Calculated properties

Calculations on CdPb₂F₆ in P-3m1 with r2SCAN meta-GGA yield a D_calc of 7.46 g cm⁻³, an E_hull (compound itself excluded from the hull) of 19 meV atom⁻¹ and an atomisation energy per atom of 3.85 eV per atom. Calculations on Ti₂K₆O₇ in P2₁/c with r²SCAN+rVV10 yield a D_calc of 2.62 g cm⁻³, an E_hull (compound itself excluded from the hull) of 12 meV atom⁻¹ and an atomisation energy per atom of 4.81 eV per atom. Calculations on Y2IrPtP2 in Imm2 (no spin) with r2SCAN meta-GGA yield a D_calc of 9.19 g cm⁻³ and a DOS at E_F of 0.394 per eV per atom. With r²SCAN+rVV10, we obtain for beta-gallium monosulfide in P6₃/mmc a D_calc of 3.93 g cm⁻³, an E_hull (compound itself excluded from the hull) of -91 meV atom⁻¹ and an atomisation energy per atom of 3.83 eV per atom. In the lab, GaS (P63/mmc) shows a density of 3.864 g/cm³. With r²SCAN+rVV10, we obtain for Ba2Ca2Bi2O in I4/mmm a D_calc of 6.04 g cm⁻³, an E_hull (compound itself excluded from the hull) of -37 meV atom⁻¹ and an atomisation energy per atom of 4.21 eV per atom. With r²SCAN+D4, we obtain for GaSeI in P3m1 a D_calc of 5.03 g cm⁻³ and an E_hull (compound itself excluded from the hull) of 48 meV atom⁻¹. When GaSeI (phase not stated) is measured, the density is 4.23 g/cm³. With r²SCAN+rVV10, we obtain for Sc₂AuGeTe₅ in P2/m (spin-unpolarized) a D_calc of 6.01 g cm⁻³ and an atomisation energy per atom of 3.94 eV per atom. Calculations on PtNa₂ in I4/mcm with r2SCAN meta-GGA yield a D_calc of 5.85 g cm⁻³, an E_hull (compound itself excluded from the hull) of 18 meV atom⁻¹, an atomisation energy per atom of 2.81 eV per atom and a DOS at E_F of 0.33 per eV per atom. With r2SCAN meta-GGA, we obtain for indium monoiodide in Cmcm a D_calc of 5.31 g cm⁻³, an E_hull (compound itself excluded from the hull) of -57 meV atom⁻¹ and an atomisation energy per atom of 2.37 eV per atom. In experiments on it, the density is 5.32 g/cm³ (orthorhombic, 298 K) and the cohesive energy is 2.35 eV per atom. Calculations on OsLi₄H₆ in R-3c with r²SCAN+rVV10 yield a D_calc of 3.90 g cm⁻³, an E_hull (compound itself excluded from the hull) of -49 meV atom⁻¹ and an atomisation energy per atom of 3.11 eV per atom. Calculations on Na₅Br₄Cl in R-3m with r2SCAN meta-GGA yield a D_calc of 3.07 g cm⁻³, an E_hull (compound itself excluded from the hull) of 4 meV atom⁻¹ and an atomisation energy per atom of 3.06 eV per atom. Calculations on Al₇Ga in Fm-3m with r2SCAN meta-GGA yield a D_calc of 3.35 g cm⁻³, an E_hull (compound itself excluded from the hull) of 35 meV atom⁻¹, an atomisation energy per atom of 3.47 eV per atom and a DOS at E_F of 0.37 per eV per atom. Calculations on sodium metaniobate (phase Q) with r²SCAN+rVV10 yield a D_calc of 4.64 g cm⁻³, an E_hull (compound itself excluded from the hull) of -51 meV atom⁻¹ and an atomisation energy per atom of 6.07 eV per atom. Experimentally, NaNbO3 (lueshite, Pbcm) has a density of 4.44 g/cm³. With r²SCAN+D4, we obtain for Ag₂IF·H₂O in P2₁ a D_calc of 5.68 g cm⁻³ and an E_hull (compound itself excluded from the hull) of -23 meV atom⁻¹. Calculations on Na5Ir2HF12 in P1 with r2SCAN meta-GGA yield a D_calc of 4.78 g cm⁻³, an E_hull (compound itself excluded from the hull) of 61 meV atom⁻¹ and an atomisation energy per atom of 3.92 eV per atom. With r2SCAN meta-GGA, we obtain for TiZnMgO₄ in Imma a D_calc of 4.50 g cm⁻³ and an atomisation energy per atom of 5.52 eV per atom. Calculations on divanadium pentoxide in P-4m2 with r2SCAN meta-GGA yield a D_calc of 3.43 g cm⁻³, an E_hull (compound itself excluded from the hull) of 14 meV atom⁻¹ and an atomisation energy per atom of 5.83 eV per atom. When V2O5 (Pmmn) is measured, the density is 3.4 g/cm³ (given as relative density) and the cohesive energy is 5.56 eV per atom. With r2SCAN meta-GGA, we obtain for tin difluoride in Fdd2 a D_calc of 4.65 g cm⁻³ and an atomisation energy per atom of 4.03 eV per atom. Experimentally, SnF2 (C2/c) has a density of 4.85 g/cm³ (293 K) and a cohesive energy of 3.81 eV per atom (heats of formation). Calculations on monoclinic zinc metasilicate pyroxene with r2SCAN meta-GGA yield a D_calc of 4.24 g cm⁻³, an E_hull (compound itself excluded from the hull) of 28 meV atom⁻¹ and an atomisation energy per atom of 5.40 eV per atom. When ZnSiO3 (amorphous) is measured, the density is 3.86 g/cm³ (glass). Calculations on PbKHS₂ in Cm with r²SCAN+rVV10 yield a D_calc of 4.28 g cm⁻³ and an atomisation energy per atom of 3.29 eV per atom. Calculations on rubidium magnesium trifluoride in P6₃/mmc with r²SCAN+rVV10 yield a D_calc of 3.60 g cm⁻³ and an atomisation energy per atom of 4.56 eV per atom. Calculations on Ca₃LiN in Pm-3m with r2SCAN meta-GGA yield a D_calc of 1.89 g cm⁻³, an E_hull (compound itself excluded from the hull) of 78 meV atom⁻¹, an atomisation energy per atom of 2.99 eV per atom and a DOS at E_F of 0.70 per eV per atom. Calculations on cesium manganese triiodide in P6₃/mmc with r²SCAN+U yield a D_calc of 4.53 g cm⁻³ and an E_hull (compound itself excluded from the hull) of -4 meV atom⁻¹. Calculations on PtLaSi₃ in I4mm with GGA-PBEsol yield a D_calc of 7.72 g cm⁻³ and a DOS at E_F of 0.29 per eV per atom. Calculations on Sn3TeI2Br2 in P-3m1 with r²SCAN+rVV10 yield a D_calc of 5.20 g cm⁻³, an E_hull (compound itself excluded from the hull) of 42 meV atom⁻¹ and an atomisation energy per atom of 2.89 eV per atom. With r²SCAN+rVV10, we obtain for BiCaI in P4/nmm a D_calc of 6.45 g cm⁻³, an E_hull (compound itself excluded from the hull) of 25 meV atom⁻¹, an atomisation energy per atom of 3.29 eV per atom and a DOS at E_F of 0.23 per eV per atom. With r2SCAN meta-GGA, we obtain for AgLiO in P-6m2 a D_calc of 5.63 g cm⁻³, an E_hull (compound itself excluded from the hull) of 105 meV atom⁻¹ and an atomisation energy per atom of 3.45 eV per atom. Calculations on Cu₂IBr in P-4m2 with rev-vdW-DF2 yield a D_calc of 5.51 g cm⁻³ and an E_hull (compound itself excluded from the hull) of 43 meV atom⁻¹. With r2SCAN meta-GGA, we obtain for ReCa₂H₆ in Fm-3m a D_calc of 4.61 g cm⁻³ and an atomisation energy per atom of 3.33 eV per atom. With r²SCAN+D4, we obtain for Ga₂IBr in Cm a D_calc of 4.15 g cm⁻³. With r2SCAN meta-GGA, we obtain for ZnMoO4 in Fd-3m a D_calc of 4.76 g cm⁻³, an E_hull (compound itself excluded from the hull) of 76 meV atom⁻¹ and an atomisation energy per atom of 4.98 eV per atom. In experiments on ZnMoO4 (P-1), the density is 4.34 g/cm³. Calculations on CsAlH5As3O12 in Cc with r2SCAN meta-GGA yield a D_calc of 3.73 g cm⁻³, an E_hull (compound itself excluded from the hull) of -6 meV atom⁻¹ and an atomisation energy per atom of 4.23 eV per atom. Experimentally, CsAlH5As3O12 (monoclinic) has a density of 3.756 g/cm³ (calculated from X-ray cell).